DFT results

Compound & Symmetry & Case & Method & Remark & E_form [eV per atom] \\
\hline
InAlAsSb & P3m1 & - & GGA-PBE & - & -0.2 \\
RbZrFeAs2 & I-4m2 & spins ferromagnetic & DFT-LDA & doubtful: it includes the strain energy of another functional's geometry & -0.5 \\
RuCo3NiSi10 & Imm2 & - & DFT-LDA & doubtful: it includes the strain energy of another functional's geometry & -0.5 \\
Tl2BiAsSnS6 & P3 & - & GGA-PBEsol & doubtful: it includes the strain energy of another functional's geometry & -0.3 \\